Calculated properties

Formula	Symmetry	Case	Method	Result
ZrCoGa2	Cmcm	(010) surface, 9.4 Å film	r²SCAN	average nearest-neighbor distance ⟨d_NN⟩ 2.500 Å; film thickness (nucleus to nucleus) 7.426 Å; separation of the closest pair of atoms 2.441 Å
CsIn5S8	C2/m	V_S^0 (site 3 of 4), 42 atoms per supercell	r²SCAN	calculated largest energy gap near the Fermi level 1.134 eV; calculated E_LUMO − E_HOMO 1.134 eV
MgVGaO4	Imma	O_i^0, 28 atoms per supercell	r²SCAN	max. displacement of host atoms 0.611 Å
Si2CSn	Ama2	-	r²SCAN-L	average DOS within approximately ±0.4 eV of the Fermi level 0.322 states/eV per atom